Calculated properties

TiTaRe2 (space group Fm-3m), neutral rhenium vacancy defect, Re-rich by DFT-r2SCAN -> formation energy 3.45 eV
SrMg2Rh (space group Cmcm), neutral magnesium vacancy defect, Mg-rich by DFT-r2SCAN -> formation energy 1.52 eV
Sr3Al2O6 (space group I4/mmm), neutral aluminum vacancy defect, Al-rich by DFT-r2SCAN -> formation energy 9.01 eV
Sc5InN4 (space group R-3m), neutral nitrogen vacancy defect, N-rich by DFT-r2SCAN -> formation energy 4.60 eV